Calculated properties

compound & space group & case & functional & remark & result \\
\hline
Si & - & complex formed by carbon at a substitutional site and an interstitial sodium atom, net spin 0 μB at charge +1 and 1 μB at charge 0 & DFT-HSE06 & one charge is never the lowest (negative U); the pair isn't bound at some charges; one vibration describes it poorly; from an extrapolated curve; such values missed their lab check & S (q = 0, from the q = +1 geometry) 25 \\
Ag interstitial near the amorphous Al2O3/amorphous InGa3Zn2O8 interface & - & 1.5 Å into the amorphous InGa3Zn2O8 from interface 2, bonded to 4 O at charge +3, bonded to 3 O + 1 Zn at charge +1 & HISS & one site in one model; a metastable level in HSE06; includes a wider rearrangement of the stack; the defect moves or rebonds away from this site; not converged with the cell's size & (+3/+1) charge transition level above the VBM of amorphous InGa3Zn2O8 1.20 eV \\
substitutional CO on the S site in freestanding single-layer 1T-HfS2 & - & - & r²SCAN+rVV10 + SOC & the same atoms are lower as another defect; one charge is never the lowest in HSE06 (negative U); such values missed their lab check & donor level (+1/0) above Ev 0.48 eV; donor level (+1/0) below Ec 1.08 eV; (+1/0) charge transition level relative to the vacuum level -6.16 eV \\
an α-In2Se3-type monolayer of Ga2Se2Te (Se-Ga-Se-Ga-Te from the bottom) & - & the polar form is the one with its fourfold metal below, lowest form kept from a search in a 1×2 cell, on the polar form's lattice, space group Pm & r²SCAN+rVV10 & not checked against measurements; only roughly relaxed, and may have returned to the polar or another known form & absolute value of the vacuum-level step across it 0.68 V; out-of-plane distance Δz between the two surface atomic planes 8.20 Å \\
amorphous Ga-Zn oxide (Ga:Zn = 2:1) & - & Ga atom (neighbours O at 1.79, 1.84, 1.88 and 1.90 Å; nearest metal Zn at 2.89 Å; 2.29 Å from the defect) at interstitial H (charge +1; as a hydroxyl; nearest metals Ga at 2.3 Å, Zn at 2.4 Å, Ga at 2.5 Å, Ga at 2.5 Å and Zn at 2.6 Å) & r²SCAN ΔSCF & not checked against measurements; a learned potential made the glass; without the cell's charged background, about 0.2 eV higher per unit of positive charge & EB(Ga 2p) − ⟨EB(Ga 2p, defect-free film)⟩ 0.22 eV \\
otherwise H-terminated diamond(001)-(2×1) surface & - & reaction PH2* → PH* + H* (decomposition of an adsorbed fragment; the group's H moves to a surface C atom that is bonded to its site) at the two atoms of one dimer (C-PH2 and bare C), 1.01 nm² cell & transition-state theory on RPBE//r²SCAN+rVV10 & r2SCAN+rVV10 missed its lab check on barriers & common logarithm of the reaction rate constant over the barrier (s⁻¹) at T = 700 °C 10.3; common logarithm of the reaction rate constant over the barrier (s⁻¹) at T = 900 °C 10.7; common logarithm of the reaction rate constant over the barrier (s⁻¹) at T = 1100 °C 11.1 \\
amorphous Ga-Zn oxide (Ga:Zn = 5:1) & - & Ga atom (bonded to 6 O at 1.92 to 2.01 Å), defect-free, quenched sample 4 & HSE06 on r²SCAN geometries & such values missed their lab check; a learned potential made the glass & ⁷¹Ga QCC (C_Q) 2.8 MHz \\
clean Ir(111) surface after uptake of 1.3 O atoms/nm² & - & 0.76 nm² cell & r²SCAN+rVV10 & - & Bader charge averaged over added oxygen atoms that occupy fcc hollow sites and bind 3 Ir each -0.81 e; avg. O-Ir bond length (fcc hollow, added O bonded to 3 Ir) 2.041 Å \\
amorphous In-Ga-Zn oxide (In:Ga:Zn = 1:2:1) & - & Zn atom (bonded to 4 O; 3.83 Å from the defect) at interstitial H (charge -1; as H on metal; nearest metals Ga at 1.7 Å, In at 2.1 Å, Zn at 3.5 Å, Ga at 3.6 Å and Ga at 3.8 Å) & DFT-r2SCAN & not checked against measurements; a learned potential made the glass; usually not the lowest form at this charge; includes a lasting rearrangement of the glass; without the cell's charged background, about 0.2 eV higher per unit of positive charge; with the core hole its sign may differ & initial-state ΔBE(Zn 1s) vs. the Zn mean in the defect-free film 0.21 eV; initial-state ΔBE(Zn 1s) vs. the same atom without the defect -0.39 eV \\
indium zinc oxide (amorphous, 2 In per 1 Zn) & - & 96 O atoms, defect-free, quenched sample 6 & DFT-r2SCAN & such values missed their lab check; a learned potential made the glass & avg. ¹⁷O QCC magnitude (C_Q, all sites) 2.95 MHz; mean oxygen-17 quadrupolar coupling magnitude C_Q for the 20 atoms with 3 metal nearest neighbours 4.49 MHz; mean oxygen-17 quadrupolar coupling magnitude C_Q for the 75 atoms with 4 metal nearest neighbours 2.55 MHz \\
alpha-Al2O3 & R-3c & W on Al's site, net spin 3 μB at charge 0 and 2 μB at charge -1 & HISS & a lower state was found; this method missed its lab check & acceptor level (0/−1) above Ev 7.91 eV; acceptor level (0/−1) below Ec 1.53 eV \\
rutile GeO2 & - & silicon dopant on an oxygen site & DD-RSH-CAM & the host's gap may be too wide & transition level (+4/+2) below Ec 1.49 eV \\
Ta(CH3O)5(NH2) adsorbed on (10-11)-oriented ε-TaN terminated by nitrogen atoms & - & - & optB88-vdW//rev-vdW-DF2 & the same calculation in rev-vdW-DF2 missed its lab check; some starts fell apart, so it may be short-lived & formation energy relative to Ta(s), CH4(g), H2O(g), NH3(g) and H2(g) -3.27 eV \\
polar orthorhombic (Pca21) HfO2 with In on 6.25% of the cation sites and compensating vacancies on 1.56% of the O sites & - & (001) film at 0% biaxial strain, one quasi-random Hf30In2O63 cell, uniform polarization reversal with the polar and spacer layers swapping roles & DFT-PBEsol & not checked against measurements & barrier height for polarization switching 65.3 meV per formula unit; relative energy of the reversed state (initial state = 0, dopants not redistributed) 8.8 meV per formula unit; ½ΔP on switching, c-axis component 50.7 μC/cm² \\
(Al, Ta):ZrO2, antipolar orthorhombic Pbca, Al/(all cations) = 6.25%, Ta/(all cations) = 6.25% & - & clamped to the polar phase's (001) plane at 0% biaxial strain, in its own lowest orientation, one quasi-random Zr28Al2Ta2O64 cell & DFT-PBEsol & not checked against measurements & calculated energy gap (counting any defect levels) 3.56 eV \\
indium gallium oxide (amorphous, 1 In per 1 Ga) & - & Ga atom (bonded to 5 O; 3.82 Å from the defect) at an O vacancy holding one H (charge -1; as H on metal; the missing O was bonded to 1 In and 2 Ga; nearest metals Ga at 1.6 Å, Ga at 1.6 Å, In at 2.3 Å, In at 3.4 Å and Ga at 3.6 Å) & LAK on r²SCAN geometries & such values missed their lab check; a learned potential made the glass; metals trap two of the electrons, and in HSE06 such forms are almost never as stable as charge +1 & ⁷¹Ga QCC (C_Q) 14.0 MHz \\
the third intermediate in the aqueous cleavage of the Si-N bond of SiF3-N(CH3)2 (a cluster model of SiCN) by water & - & 3 further explicit waters, in pure water, associative path; at this point: adduct & B3LYP-D4/C-PCM & - & Si–N distance to the leaving group 1.982 Å; d(Si–O) of the new bond 1.637 Å; angle subtended at the central atom by the added group and the leaving group 88 ° \\
gaseous B(O)Me & - & name: methyloxoboron & binary-encounter-Bethe (BEB) theory on G0W0 levels//ωB97X-D3(BJ) & not checked against measurements & electron energy at which the ionization cross section peaks 83 eV \\
polar orthorhombic (Pca21) HfO2 with Sc on 12.5% of the cation sites and Mo on 6.25% of the cation sites & - & stress-free, one quasi-random Hf26Sc4Mo2O64 cell & r²SCAN+rVV10 & - & ECN of Sc 6.4; average bond length of Sc 2.148 Å; ECN of Hf 6.6; average bond length of Hf 2.125 Å; ECN of Mo 5.4; average bond length of Mo 1.917 Å \\
CaSi2 & R-3m & random substitution of calcium by silicon, 6.1 per 100 lattice sites, or 18% of the Ca sites, atoms at rest, averaged over directions & r²SCAN + Kubo-Greenwood on PBEsol geometries & the true value may be far higher, owing to localization; many defects may have changed form on relaxing; not fully relaxed & electrical resistivity in the T → 0 limit 311 uOhm cm; specific residual resistivity of the defects ρ0/c 51 μΩ cm per % of sites \\
amorphous Ga-Zn oxide (Ga:Zn = 1:5) & - & O atom (bonded to 4 Zn; 3.69 Å from the defect) at interstitial H (charge +1; as a hydroxyl; nearest metals Ga at 2.5 Å, Zn at 2.6 Å, Zn at 2.9 Å, Zn at 2.9 Å and Zn at 3.0 Å) & DFT-r2SCAN & such values missed their lab check; a learned potential made the glass; the sign means little, as η is near 1 & ¹⁷O NMR quadrupolar coupling parameter C_Q 2.10 MHz; quadrupole asymmetry parameter η 0.93 \\
zinc impurity at the asymmetric Σ9 CSL boundary on (111)/(-1-15), tilted about [1-10], in fcc Cu & - & substituting for Cu 0.7 Å from the boundary plane, one solute atom per 1.00 nm² & DFT-r2SCAN & this method missed its lab check & E_seg relative to a substitutional site in bulk Cu (negative if bound) -0.04 eV \\
hexagonal La2O3 & - & interstitial platinum atom, in the lowest form on its migration path & DFT-PBEsol & a rival form or path lies close; not checked against measurements & defect relaxation volume for q = 0 27.3 Å^3 \\
ZnMgSe2 & P-4m2 & carbon dopant on a magnesium site, an ordered alloy & r²SCAN+rVV10 with HSE06 band edges & - & 0–0 transition energy for electron capture starting from charge state +1 1.55 eV; structural relaxation energy after a defect of charge +1 captures an electron 1.12 eV \\
β-Si3N4 & - & complex formed by a magnesium dopant on a silicon site and an interstitial hydrogen atom, in its lowest form at each charge & DFT-HSE06 & not checked against measurements & formation energy change ΔE_form at the VBM for defect charge -1 and a -1.5% hydrostatic change in cell volume 260 meV; formation energy change ΔE_form at the VBM for defect charge -1 and a +1.5% hydrostatic change in cell volume -262 meV; ΔE_form (-2% biaxial strain, (001) plane, q = -1, EF at VBM) 415 meV; ΔE_form (+2% biaxial strain, (001) plane, q = -1, EF at VBM) -495 meV; formation energy at -1% strain under [100] uniaxial stress relative to the unstrained crystal, charge state -1, energetically most favourable orientation, Fermi level at the valence band maximum 11 meV; formation energy at +1% strain under [100] uniaxial stress relative to the unstrained crystal, charge state -1, energetically most favourable orientation, Fermi level at the valence band maximum -105 meV \\
glassy La2Si2O7 & - & reaction Si-O + CH3OH → Si-OCH3 + H-O of one molecule with one Si-O bond, at one 1.62 Å bond picked for a low transition state, with the attacked Si bonded to 4 O, and the leaving O to 1 Si and 2 La at angles of 85° and 125° to the bond & r²SCAN on r²SCAN+rVV10 geometries & barely checked against measurements; a learned potential made the glass; other bonds change too; probably about 0.2 eV too low, to judge by coupled cluster on molecules; the search is unsure in glasses with a metal; includes the molecule's move from another atom, where it may react more easily & Ea (from the molecule's lowest state next to the bond) 1.03 eV \\
gallium zinc oxide (amorphous, 1 Ga per 1 Zn) & - & Ga atom (bonded to 4 O; 3.31 Å from the defect) at interstitial H (charge -1; as H on metal; nearest metals Zn at 1.7 Å, Zn at 1.7 Å, Zn at 2.8 Å, Zn at 3.1 Å and Ga at 3.2 Å) & DFT-r2SCAN & not checked against measurements; a learned potential made the glass; usually not the lowest form at this charge; without the cell's charged background, about 0.2 eV higher per unit of positive charge; with the core hole its sign may differ & initial-state ΔBE(Ga 1s) vs. the Ga mean in the defect-free film -0.50 eV; initial-state ΔBE(Ga 1s) vs. the same atom without the defect -0.21 eV \\
HfSiO4 & I4_1/amd & erbium dopant on a hafnium site & DD-RSH-CAM & - & dNN(Er–O) at q = +1 2.13 Å; displacement of Er from the lattice site in charge state +1 0.22 Å; dNN(Er–O) at q = 0 2.15 Å; displacement of Er from the lattice site in charge state 0 0.11 Å; dNN(Er–O) at q = -1 2.23 Å; displacement of Er from the lattice site in charge state -1 0.00 Å \\
vapor-phase conversion of TaCl5 to Ta(CH3C(O)O)Cl4 by protonolysis with CH3C(O)OH (byproduct HCl) & - & - & CCSD(T)//ωB97X-D3(BJ) & the same calculation in ωB97M-V missed its lab check on transition metals' reaction enthalpies & ΔH_rxn at 298 K -49.2 kJ/mol \\
ZrCpCl3 adsorbed on Al-terminated D023-ZrAl3(110) & - & - & r²SCAN+rVV10//rev-vdW-DF2 & the same calculation in rev-vdW-DF2 missed its lab check on binding energies & G_ads (harmonic), 10 Pa, 200 °C -0.27 eV; G_ads (harmonic), 10 Pa, 300 °C 0.02 eV; G_ads (harmonic), 10 Pa, 400 °C 0.31 eV \\
TiSi2 & Fddd & one I atom captured by the Si monovacancy, I next to 5 Ti and 9 Si & DFT-r2SCAN & rough, from a coarse k-mesh & relaxation volume 11.0 Å^3 \\
Re & P6_3/mmc & germanium diffusion via vacancies, on Re's site, paired with a vacancy of Re & RPBE on r²SCAN geometries & the same calculation in r2SCAN missed its lab check on differences between solutes & Q with thermal equilibrium vacancies 4.42 eV; activation energy of diffusion at a fixed vacancy concentration 1.29 eV \\